Computed values

[DFT-LDA] Sn2HfGeSi2N8 in Pm, -0.8% biaxial strain in the (001) plane (remark: doubtful): reciprocal of the direction-averaged inverse hole effective mass = 1.302 m0
[GGA-PBE] GaAlN2 in Pmn21: average volume per atom = 11.2 Å³/atom
[GGA-PBE] In6P4SbAs in C2, +3.6% shear strain between [100] and [010]: elastic strain energy = 3.884 meV per atom, σ_shear = 1.256 GPa
[HSE06 hybrid DFT] InGaAlAs3 in P3m1: calculated VBM–CBM gap = 0.73 eV